First-principles data

formula, case, method, remark, shortest bond length C-F [Å], longest bond length C-F [Å], bond length C-O (to the surface) [Å], bond length C-Hf (to the surface) [Å], height above the adsorbate-free surface's top heavy atom [Å]
(-111)-oriented monoclinic HfO2 after surface hydroxylation (2.3 × 10¹⁴ terminal and 2.3 × 10¹⁴ bridging OH groups/cm²), "C atom (bonded to 2 F, and to O and Hf of the surface) of intact adsorbed CF2, surface concentration Γ = 0.76 nm⁻²", r²SCAN+rVV10, "at best metastable, as a reacted form is lower; a bond of the surface opens", 1.36, 1.43, 1.39, 2.35, -0.1